Calculated properties

ScAlTa$_2$O$_8$ (space group Cmmm) by r2SCAN => cell volume per atom 11.1 Å3/atom
ordered NiTe$_{0.25}$S$_{0.75}$ (space group Pm), +1.5% uniaxial strain along [100], other dimensions held by rVV10 => lowest q = 0 optical phonon frequency ν$_{opt}$ (minus sign if imaginary) 70.38 1/cm
MnCuAl$_2$ (space group P4/mmm) by r2SCAN => ΔE$_f$ -0.29 eV atom⁻¹
Cu$_2$In$_3$ (space group P$\bar{3}$m1) by HSE06 => ΔE$_f$ -0.01 eV atom⁻¹
Nb5Pb (space group Cmmm) by MACE-MPA-0 (machine-learned potential) => K$_0$ 173 GPa
Sc$_3$SeS$_2$ (space group Immm) by rMS-RPBEl => cell volume per atom 19.0 Å3/atom
Cd$_3$PbSe$_4$ (space group R3m) by optB88-vdW => reciprocal of the direction-averaged inverse hole effective mass 0.780 m_0
TiMoGe2Si2 (space group Amm2), +2% uniaxial strain along [001], other dimensions held by CHGNet 0.3.0 (machine-learned potential) (remark: without LO-TO splitting) => highest-frequency Γ mode without LO–TO splitting 242 1/cm
ordered AlAs$_{0.5}$Sb$_{0.5}$ (space group R3m) by PBEsol => reciprocal of the direction-averaged inverse hole effective mass 0.191 m_0, Voigt–Reuss–Hill shear modulus 33.32 GPa, Hill Young's modulus E$_H$ 84.54 GPa, second-order elastic constant C$_{11}$ 110.3 GPa, second-order elastic constant C$_{12}$ 37.87 GPa
YAlWO$_6$ (space group P312) by HISS+SOC => calculated smallest direct gap 5.477 eV
Hf2RhCu3 (space group P4mm) by r2SCAN => density of states within about 0.2 eV of the Fermi energy 0.453 states/eV per atom
Ge$_3$C (space group R3m) by r2SCAN => cell volume per atom 17.2 Å3/atom